With optB86b-vdW on r²SCAN geometries, we obtain for vanadium diffusing by the vacancy mechanism in titanium trialuminide (space group I4/mmm, No. 139) (V substituting for Al together with an Al vacancy as the initial state, whose lowest-energy solute-vacancy complex places V on an Ti site) a magnetic moment of V at the transition state of 0 Bohr magnetons. Calculations on an Al vacancy near the pseudomorphic Al0.25Ga0.75N/GaN(0001) interface (6.1-Å depth in Al0.25Ga0.75N relative to interface 2, where Al0.25Ga0.75N meets the (000-1) N-face of GaN, 4 bonds to N) with TASK (remark: one site in one model; the defect moves or rebonds away from this site; the same calculation in HSE06 missed its lab check) yield an effective correlation energy U for defect charge q = +3 of 1.17 eV. Calculations on an Al/Cu-terminated η2-CuAl(001) slab (axes b < c < a) with adsorbed NH2 (lateral cell area: 1.23 nm²) with r²SCAN+rVV10//rev-vdW-DF2 (remark: not checked against measurements; the surface itself rearranges; at best metastable in rev-vdW-DF2; may be far too high, as forms that rebuild the surface were set aside) yield a mean reaction energy per adsorbate for forming the adlayer from NH3(g) and H2(g), at 9.7 nm⁻² of -0.78 eV. With PBEsol on r²SCAN geometries, we obtain for Li diffusing by the vacancy mechanism in columbium (space group Im-3m, No. 229) (substituting for Nb, as a complex with a vacant Nb site) (remark: not checked against measurements) a 3D migration barrier of 0.62 eV, a peak energy of the highest impurity–vacancy exchange step, measured from the most strongly bound impurity–vacancy pair of 0.32 eV and an impurity–vacancy binding energy (positive if attractive) of 0.23 eV. With hybrid DFT (HSE06), we obtain for a La–Al defect pair (La_Hf–Al_Si) in hafnium(IV) silicate (space group I41/amd, No. 141) (charge -1, spin 1/2, about C1 symmetry, nucleus: Al with 4 O at 1.69 to 1.75 Å, part of the defect, 1.75 Å from the atom with the most spin) (remark: the isotropic part lacks core polarization) an a_iso(²⁷Al) of -26.3 MHz and a ²⁷Al anisotropic hyperfine constant b (A∥ = a + 2b) of 1.18 MHz. With LAK on r²SCAN geometries, we obtain for an In atom (neighbours O at 2.05, 2.14 and 2.16 Å; H at 1.91 Å; nearest metal Zn at 2.81 Å; 1.48 Å from the defect) at an O vacancy holding one H (charge 0; as H on metal; the missing O was bonded to 1 In, 1 Ga and 1 Zn; nearest metals In at 1.5 Å, Ga at 1.8 Å, Zn at 2.2 Å, Zn at 3.4 Å and Zn at 3.5 Å) in amorphous InGaZnO4 of low density (5.24 g/cm³) (remark: a learned potential made the glass; this form is never the stable one in HSE06) an atomic s spin population ρs in the PAW sphere of 0.021 electrons, a p contribution to the atom's net spin in its projector augmented-wave (PAW) sphere of 0.037 electrons and a l = 2 spin population in the atom's PAW augmentation sphere of 0.015 electrons. With optB88-vdW//rev-vdW-DF2, we obtain for the elementary step WOF* → WF* + O* on the Si termination of tetragonal WSi2(112) at 9.6 nm⁻² F precoverage (lateral cell area: 1.24 nm²) (remark: this method puts whole depositions too far uphill; the surface itself rearranges; the layer rearranges into a higher form than its reference, and a lower one may exist; may include a further rebuilding of the surface) a reaction energy for separately adsorbed reactants and products of 0.23 eV. Calculations on the reaction B-O + HCl → B-Cl + H-O of one molecule with one B-O bond in borosilicate glass with an atomic ratio B:Si = 4:15 (modeled as Si30B8O72) (a single B–O bond of 1.36 Å picked for a low-lying TS, where the attacked B has 3 O neighbours and the leaving O has 1 B and 1 Si, inclined at 138° to the bond, with the molecule nearby before it reacts) with r²SCAN+rVV10 (remark: the glass is a bond-switching model) yield a Bader charge on B at the site of attack of 2.44 e, a net Bader charge on the departing O of -1.63 e, an AIM charge on the chlorine atom from the reactant molecule of -0.33 e and a q_Bader(transferred H) of 0.34 e.